First-principles data

formula & space group & case & theory & remark & result \\
\hline
BaAuZnIn & R3m, rhombohedral & - & LDA & doubtful: it includes the strain energy of another functional's geometry & formation energy from the elements -0.39 eV per atom \\
famatinite-type Cu₃SbSe₄ & - & Ca_{Sb} center, 1-in-4 replacement & HSE06 & - & density of states N(E) averaged over approximately E_F ± 0.4 eV 0.339 states/eV per atom \\
TaSn₂S₄Se₂ & C2/m, monoclinic & Va_{S}⁰ center (next to 1 Sn and 2 Ta), vs. pure elements, 27 atoms/cell & r²SCAN+D3(BJ) & - & E_f 2.16 eV \\
Nb2MoGa2 & P4/mbm & neutral Nb-on-Ga antisite, 30-atom cell, from the pure elements & PBEsol & - & E_f 3.34 eV \\
NaMgCuF₆ & P312, trigonal & - & r²SCAN+rVV10 & - & formation energy from the elements -2.74 eV per atom \\
rock-salt ScP & Fm-3m & neutral Sc vacancy, 32-atom cell & LDA & - & density of states N(E) averaged over approximately E_F ± 0.4 eV 0.248 states/eV per atom \\
RbMoBr₆ & R3̄m, rhombohedral & - & BEEF-vdW & - & total magnetic moment per atom 0.12 μ_B/atom \\
KRhTe₂ & R3m, rhombohedral & Pt_{Rh} center, 1-in-7 replacement & PBEsol & - & ΔE_sub 0.52 eV \\
Mg₂CdSe₃ & Cc, monoclinic & - & SCAN & doubtful: it includes the strain energy of another functional's geometry & formation energy from the elements -1.19 eV per atom \\
Na₂Ga₂GeS₆ & Fdd2, orthorhombic & Si_{Ge} center, 1-in-4 replacement & PBEsol+D3(BJ) & doubtful: it includes the strain energy of another functional's geometry & ΔE_sub -1.18 eV \\
MgMo₃S₄ & P1̄, triclinic & - & r2SCAN & - & lattice constant a 6.570 Å; lattice constant b 6.626 Å; lattice parameter c 6.690 Å \\
Ti₆In₂O & Fm3̄m, cubic & - & r2SCAN & - & calculated lowest direct bandgap 0.200 eV \\